compound & system & functional & remark & result \\
\hline
a 6-atom Cu cluster on Si0.5Ge0.5(100)-(2×1), with one H on each dimer atom & lowest form found, unreacted with the surface & HSE06+D3(BJ)//r²SCAN+rVV10 & the same calculation in r2SCAN+rVV10 missed its lab check; a larger cell may hold a lower, longer shape; rests on an intact structure that is metastable against reacting with the surface & binding energy per atom against free atoms (positive if bound) 2.38 eV; energy to split into adsorbed clusters of 4 and 2 atoms 0.96 eV \\
a 4-atom Pt cluster on Si(111), with one CH3 on each top Si atom & lowest form found, unreacted with the surface & HSE06+D3(BJ)//r²SCAN+rVV10 & the same calculation in r2SCAN+rVV10 missed its lab check; rests on an intact structure that is metastable against reacting with the surface & binding energy per atom against free atoms (positive if bound) 2.89 eV; energy to split into adsorbed clusters of 2 and 2 atoms 3.65 eV \\
cluster of 4 Rh atoms on Cu(111) & lowest-energy geometry found, no chemical reaction with the support & r²SCAN+rVV10 in VASP & this method missed its lab check & binding energy per atom against free atoms (positive if bound) 4.47 eV \\
adsorbed antimony cluster of 5 atoms on the clean Ti-terminated TiN(111) surface & lowest-energy geometry found, no chemical reaction with the support & RPBE & the same calculation in r2SCAN+rVV10 missed its lab check; a larger cell may hold a lower, longer shape; the slab's magnetism may be an artefact & binding energy per atom against free atoms (positive if bound) 4.10 eV; energy to split into adsorbed clusters of 3 and 2 atoms -0.40 eV \\